| Compound | Symmetry | Method | Result |
|---|---|---|---|
| Co2La3CaO8 | #8 | r2SCAN+U | electron mass (along b) 1.2 m_e; electron mass (along c) 3.2 m_e |
| TaOSe | #14 | r2SCAN+rVV10 | electron mass (at 10° from c) 0.31 m_e; electron mass (along b) 0.39 m_e; electron mass (at 10° from the normal to the bc plane) 1.6 m_e |